Calculated properties

r2SCAN run on polar o-ZrO2 co-doped with cation-site V (3.12%) and anion-site N (1.56%), stress-free, one quasi-random Zr31VO63N cell, single domain, axis 1 the long one and 3 along the polarization as counted from fluorite (remark: not checked against measurements; functionals disagree widely) finished: piezoelectric strain coefficient d33 = -1.7 pm/V, thin-film piezoelectric coefficient d33,f along c, substrate-clamped = -4.11 pm/V